Simulation summary

r²SCAN+rVV10 run on SnIn2K2Se6 in #12 finished: centre of gravity of the occupied Sn 5s states with respect to the top of the valence band = -7.22 eV, Sn 5p electron count per atom (filled states) = 2.0, Se 4p electron count per atom (filled states) = 4.7, centre of gravity of the occupied Se 4p states with respect to the top of the valence band = -1.72 eV
r²SCAN+U run on In2CeKBr6 in #146 finished: centre of gravity of the occupied In 5s states with respect to the top of the valence band = -2.38 eV, In 5p electron count per atom (filled states) = 0.8, Br 4p electron count per atom (filled states) = 5.4, centre of gravity of the occupied Br 4p states with respect to the top of the valence band = -2.30 eV